r2SCAN meta-GGA predicts that an O atom (bonded to 2 In and 2 Zn; 3.62 Å from the defect) at an O vacancy holding one H (charge +1; as H on metal; the missing O was bonded to 2 Ga and 1 Zn; nearest metals Ga at 1.8 Å, Ga at 2.0 Å, Zn at 2.7 Å, Zn at 2.9 Å and Zn at 3.2 Å) in amorphous InGaZnO4 (cooled at 3 K/ps) (remark: such values missed their lab check; a learned potential made the glass) has a ¹⁷O quadrupolar coupling constant C_Q of -1.43 MHz and a quadrupolar asymmetry parameter ηQ of 0.65.